Computed values

Crystal	Symmetry	Theory	Result
Li2TiCu	P4/nmm	r²SCAN	charge-current spin polarization Pj (majority spin positive) 0.0 %; ħω_p (minimum over directions) 2.37 eV; highest Drude plasma frequency along any direction 3.22 eV; resistivity–MFP product 20.5 10⁻¹⁶ Ω m²; ρλ along the best axis 17.7 10⁻¹⁶ Ω m²; ρ0λ along the worst transport axis 30.3 10⁻¹⁶ Ω m²
TiAsTe	#71	r²SCAN	charge-current spin polarization Pj (majority spin positive) 0.0 %
C14 Laves phase ZrTc2	-	r²SCAN	charge-current spin polarization Pj (majority spin positive) 0.0 %; ħω_p (minimum over directions) 3.77 eV; highest Drude plasma frequency along any direction 4.13 eV; resistivity–MFP product 11.4 10⁻¹⁶ Ω m²; ρλ along the best axis 10.1 10⁻¹⁶ Ω m²; ρ0λ along the worst transport axis 12.2 10⁻¹⁶ Ω m²
LuOsC	#123	r2SCAN+rVV10	charge-current spin polarization Pj (majority spin positive) 0.0 %; rms electron velocity at the Fermi level 8.27 10⁵ m/s; ħω_p (minimum over directions) 4.05 eV; resistivity–MFP product 10.2 10⁻¹⁶ Ω m²; ρλ along the best axis 4.9 10⁻¹⁶ Ω m²; ρ0λ along the worst transport axis 22.5 10⁻¹⁶ Ω m²
Fe2VGa	Fm-3m	r²SCAN	charge-current spin polarization Pj (majority spin positive) 0.0 %; ħω_p (minimum over directions) 3.16 eV; highest Drude plasma frequency along any direction 3.16 eV; resistivity–MFP product 19.0 10⁻¹⁶ Ω m²; ρλ along the best axis 19.0 10⁻¹⁶ Ω m²; ρ0λ along the worst transport axis 19.0 10⁻¹⁶ Ω m²
MoSn5Se2	P-3m1	r2SCAN+rVV10	charge-current spin polarization Pj (majority spin positive) 0.0 %; rms electron velocity at the Fermi level 10.60 10⁵ m/s; ħω_p (minimum over directions) 0.43 eV; resistivity–MFP product 14.6 10⁻¹⁶ Ω m²; ρλ along the best axis 9.8 10⁻¹⁶ Ω m²; highest Drude plasma frequency along any direction 7.76 eV
Ca4Ga3Te	#63	r²SCAN	charge-current spin polarization Pj (majority spin positive) 0.0 %; ħω_p (minimum over directions) 0.85 eV; highest Drude plasma frequency along any direction 3.39 eV; resistivity–MFP product 29.6 10⁻¹⁶ Ω m²; ρλ along the best axis 21.1 10⁻¹⁶ Ω m²; ρ0λ along the worst transport axis 131.4 10⁻¹⁶ Ω m²
Y3Ru4Zn7	#71	r²SCAN	charge-current spin polarization Pj (majority spin positive) 0.0 %; ħω_p (minimum over directions) 2.45 eV; highest Drude plasma frequency along any direction 3.32 eV; resistivity–MFP product 22.1 10⁻¹⁶ Ω m²; ρλ along the best axis 16.8 10⁻¹⁶ Ω m²; ρ0λ along the worst transport axis 32.4 10⁻¹⁶ Ω m²